Computed values

Crystal; Theory; Remark; Result
pseudomorphic Re film on Hf(0001); DFT-PBEsol; the same calculation in r2SCAN+rVV10 missed its lab check on wetting; "energy per atom to add monolayer 1 from the unstrained bulk metal (negative if it wets) 1.29 eV; energy per atom to add monolayer 2 from the unstrained bulk metal 0.64 eV; energy per atom to add monolayer 3 from the unstrained bulk metal 0.74 eV; change in surface energy from the first monolayer, against the bulk metal 2.39 J/m²; binding energy per atom of the first monolayer against free atoms (positive if bound) 7.50 eV; energy per atom to bury the first monolayer under the substrate's top layer -0.92 eV"
pseudomorphic W film on Re(0001); DFT-PBEsol; the same calculation in r2SCAN+rVV10 missed its lab check on wetting; "energy per atom to add monolayer 1 from the unstrained bulk metal (negative if it wets) 0.41 eV; energy per atom to add monolayer 2 from the unstrained bulk metal 0.37 eV; energy per atom to add monolayer 3 from the unstrained bulk metal 0.43 eV; change in surface energy from the first monolayer, against the bulk metal 1.00 J/m²; binding energy per atom of the first monolayer against free atoms (positive if bound) 8.73 eV"
pseudomorphic Rh on Ru(0001); RPBE; the same calculation in r2SCAN+rVV10 missed its lab check on wetting; "energy per atom to add monolayer 1 from the unstrained bulk metal (negative if it wets) -0.30 eV; energy per atom to add monolayer 2 from the unstrained bulk metal 0.05 eV; energy per atom to add monolayer 3 from the unstrained bulk metal 0.04 eV; change in surface energy from the first monolayer, against the bulk metal -0.75 J/m²; binding energy per atom of the first monolayer against free atoms (positive if bound) 5.29 eV; energy per atom to bury the first monolayer under the substrate's top layer 0.44 eV"
pseudomorphic Ni film on Pt(111); RPBE; the same calculation in r2SCAN+rVV10 missed its lab check on wetting; "energy per atom to add monolayer 1 from the unstrained bulk metal (negative if it wets) 0.28 eV; energy per atom to add monolayer 2 from the unstrained bulk metal 0.13 eV; energy per atom to add monolayer 3 from the unstrained bulk metal 0.29 eV; change in surface energy from the first monolayer, against the bulk metal 0.66 J/m²; binding energy per atom of the first monolayer against free atoms (positive if bound) 3.85 eV; energy per atom to bury the first monolayer under the substrate's top layer -0.61 eV"
pseudomorphic Os film on Pd(111); rev-vdW-DF2; the same calculation in r2SCAN+rVV10 missed its lab check on wetting; "energy per atom to add monolayer 1 from the unstrained bulk metal (negative if it wets) 1.05 eV; energy per atom to add monolayer 2 from the unstrained bulk metal -0.29 eV; energy per atom to add monolayer 3 from the unstrained bulk metal -0.01 eV; change in surface energy from the first monolayer, against the bulk metal 2.54 J/m²; binding energy per atom of the first monolayer against free atoms (positive if bound) 7.66 eV; energy per atom to bury the first monolayer under the substrate's top layer -0.62 eV"
pseudomorphic Ru overlayer on TiN(111) with a complete O layer occupying the next N lattice sites; DFT-PBEsol; "the same calculation in r2SCAN+rVV10 missed its lab check on wetting; an idealized termination"; "energy per atom to add monolayer 1 from the unstrained bulk metal (negative if it wets) 3.02 eV; energy per atom to add monolayer 2 from the unstrained bulk metal -0.20 eV; energy per atom to add monolayer 3 from the unstrained bulk metal 0.36 eV; change in surface energy from the first monolayer, against the bulk metal 6.26 J/m²; binding energy per atom of the first monolayer against free atoms (positive if bound) 4.75 eV"
pseudomorphic Ti film on Ag(100); rev-vdW-DF2; the same calculation in r2SCAN+rVV10 missed its lab check on wetting; "energy per atom to add monolayer 1 from the unstrained bulk metal (negative if it wets) 0.85 eV; energy per atom to add monolayer 2 from the unstrained bulk metal -0.62 eV; energy per atom to add monolayer 3 from the unstrained bulk metal 0.15 eV; change in surface energy from the first monolayer, against the bulk metal 1.60 J/m²; binding energy per atom of the first monolayer against free atoms (positive if bound) 4.54 eV; energy per atom to bury the first monolayer under the substrate's top layer -0.73 eV"
pseudomorphic Os film on Al(100); RPBE; the same calculation in r2SCAN+rVV10 missed its lab check on wetting; "energy per atom to add monolayer 1 from the unstrained bulk metal (negative if it wets) 1.17 eV; energy per atom to add monolayer 2 from the unstrained bulk metal -0.06 eV; energy per atom to add monolayer 3 from the unstrained bulk metal 0.47 eV; change in surface energy from the first monolayer, against the bulk metal 2.26 J/m²; binding energy per atom of the first monolayer against free atoms (positive if bound) 6.43 eV; energy per atom to bury the first monolayer under the substrate's top layer -1.66 eV"
pseudomorphic Mo film on Nb(110); RPBE; the same calculation in r2SCAN+rVV10 missed its lab check on wetting; "energy per atom to add monolayer 1 from the unstrained bulk metal (negative if it wets) 0.25 eV; energy per atom to add monolayer 2 from the unstrained bulk metal 0.05 eV; energy per atom to add monolayer 3 from the unstrained bulk metal 0.09 eV; change in surface energy from the first monolayer, against the bulk metal 0.50 J/m²; binding energy per atom of the first monolayer against free atoms (positive if bound) 5.41 eV; energy per atom to bury the first monolayer under the substrate's top layer -0.30 eV"
pseudomorphic Nb film on Ru(0001); r2SCAN+rVV10; this method missed its lab check on wetting; "energy per atom to add monolayer 1 from the unstrained bulk metal (negative if it wets) 0.12 eV; energy per atom to add monolayer 2 from the unstrained bulk metal 0.31 eV; energy per atom to add monolayer 3 from the unstrained bulk metal 0.42 eV; change in surface energy from the first monolayer, against the bulk metal 0.31 J/m²; binding energy per atom of the first monolayer against free atoms (positive if bound) 6.64 eV; energy per atom to bury the first monolayer under the substrate's top layer 0.01 eV"
pseudomorphic Ru film on fcc Co(111); r2SCAN+rVV10; this method missed its lab check on wetting; "energy per atom to add monolayer 1 from the unstrained bulk metal (negative if it wets) 0.61 eV; energy per atom to add monolayer 2 from the unstrained bulk metal 0.63 eV; energy per atom to add monolayer 3 from the unstrained bulk metal 0.57 eV; change in surface energy from the first monolayer, against the bulk metal 1.84 J/m²; binding energy per atom of the first monolayer against free atoms (positive if bound) 6.06 eV; energy per atom to bury the first monolayer under the substrate's top layer 0.21 eV"
Pt grown pseudomorphically on the clean MgO(100) surface; r2SCAN+rVV10; this method missed its lab check on wetting; "energy per atom to add monolayer 1 from the unstrained bulk metal (negative if it wets) 2.09 eV; energy per atom to add monolayer 2 from the unstrained bulk metal 0.14 eV; energy per atom to add monolayer 3 from the unstrained bulk metal 0.03 eV; change in surface energy from the first monolayer, against the bulk metal 3.80 J/m²; binding energy per atom of the first monolayer against free atoms (positive if bound) 4.02 eV"
pseudomorphic Fe on Ir(100); RPBE; the same calculation in r2SCAN+rVV10 missed its lab check on wetting; "energy per atom to add monolayer 1 from the unstrained bulk metal (negative if it wets) -0.20 eV; energy per atom to add monolayer 2 from the unstrained bulk metal 0.03 eV; energy per atom to add monolayer 3 from the unstrained bulk metal -0.02 eV; change in surface energy from the first monolayer, against the bulk metal -0.42 J/m²; binding energy per atom of the first monolayer against free atoms (positive if bound) 4.47 eV; energy per atom to bury the first monolayer under the substrate's top layer -0.02 eV"
pseudomorphic Ni on bare θ-TaN(0001), ending in Ta; r2SCAN+rVV10; "this method missed its lab check on wetting; the slab's magnetism may be an artefact"; "energy per atom to add monolayer 1 from the unstrained bulk metal (negative if it wets) -0.37 eV; energy per atom to add monolayer 2 from the unstrained bulk metal 0.58 eV; energy per atom to add monolayer 3 from the unstrained bulk metal 0.62 eV; change in surface energy from the first monolayer, against the bulk metal -0.79 J/m²; binding energy per atom of the first monolayer against free atoms (positive if bound) 5.22 eV"
pseudomorphic Ta film on Zr(0001); r2SCAN+rVV10; "this method missed its lab check on wetting; the slab's magnetism may be an artefact"; "energy per atom to add monolayer 1 from the unstrained bulk metal (negative if it wets) 1.16 eV; energy per atom to add monolayer 2 from the unstrained bulk metal 0.15 eV; energy per atom to add monolayer 3 from the unstrained bulk metal 0.38 eV; change in surface energy from the first monolayer, against the bulk metal 2.05 J/m²; binding energy per atom of the first monolayer against free atoms (positive if bound) 7.14 eV; energy per atom to bury the first monolayer under the substrate's top layer -0.57 eV"
pseudomorphic niobium on the bare (100) face of cubic-phase TaN; RPBE; "the same calculation in r2SCAN+rVV10 missed its lab check on wetting; depends on the slab's thickness, as the crystal is unstable; a soft, vacancy-free slab, unlike the real crystal; the slab's layers can slide, which moves energies by 0.2 eV"; "energy per atom to add monolayer 1 from the unstrained bulk metal (negative if it wets) 0.47 eV; energy per atom to add monolayer 2 from the unstrained bulk metal 0.05 eV; change in surface energy from the first monolayer, against the bulk metal 0.79 J/m²; binding energy per atom of the first monolayer against free atoms (positive if bound) 5.91 eV"